## hexagonal CaPdO$_3$ (#186)
PBEsol+DMFT results
computed band gap: 2.71 eV

## orthorhombic Ga$_5$Al$_3$P$_8$ (#38)
LDA results
computed band gap: 1.47 eV

## CH7Ga3O (P-1)
r²SCAN+D3(BJ) results
computed smallest direct gap: 3.075 eV

## trigonal Pb$_3$HfMn$_2$O$_9$ (#164)
TASK results
remark: doubtful
mean electron mass: 0.79 electron masses

## hexagonal CdS (cadmium monosulfide) (#186)
LDA results
mean electron mass: 0.12 electron masses
lab value: CdS (hexagonal, P63mc): electron mass = 0.21 m_e

## Sn2Zr2O (P4/mmm)
HSE06 results
density of states within about 0.2 eV of the Fermi level: 0.531 states/eV per atom

## zinc-blende CdSe (F-43m)
Stillinger-Weber (force field) results
longitudinal speed of sound in a polycrystal: 4.072 km/s
transverse speed of sound in a polycrystal: 2.333 km/s
elastic Debye temperature: 255.1 K
lab value: CdSe (P63mc): longitudinal speed of sound = 3.57 km/s (single crystal, low temperature, resonant Brillouin scattering), transverse speed of sound = 1.54 km/s (single crystal, 300 K, piezoelectrically active shear mode), Debye temperature = 181 K

## monoclinic In$_2$ZnSiO$_4$ (#12), (001) biaxial strain, ε = +4.5%
r2SCAN results
longest distance from In to its first shell of neighbours: 2.467 Å
strain normal to the (001) plane: -2.445 %

## In3Ga3NP4As (P1), -1.5% biaxial strain in the (010) plane
r2SCAN results
energy relative to the unstrained cell: 4.810 meV/atom
mean in-plane stress, positive in tension: -2.428 GPa

## Co2RuNi2Al5 (P4mm), -4.5% uniaxial strain along [001], other dimensions held
N12 results
density of states within about 0.2 eV of the Fermi level: 0.416 states/eV per atom
spin polarisation near the Fermi level: 1.49 %
largest spin moment on one atom: 0.246 μB
energy relative to the unstrained cell: 26.98 meV/atom
uniaxial stress, positive in tension: -17.86 GPa

## monoclinic MnWCo$_3$ (#9)
HISS results
computed band gap: 0.00 eV

## TiCuB (R-3m)
PET-OMat-S (machine-learned potential) results
bulk modulus: 147 GPa

## trigonal MgHg$_3$SSe$_3$ (#156)
PET-OMat-S (machine-learned potential) results
remark: without LO-TO splitting
top optical phonon: 275 cm⁻¹

## hexagonal Y$_5$Ge$_3$ (#193), at 1.5 GPa
PBEsol results
volume: 23.8 Å³ per atom

## trigonal Ba$_3$SrGe$_2$O$_6$ (#164)
HSE06 results
volume: 18.6 Å³ per atom

## triclinic C$_{42}$F$_{28}$ (#2)
rVV10 results
bulk modulus: 13 GPa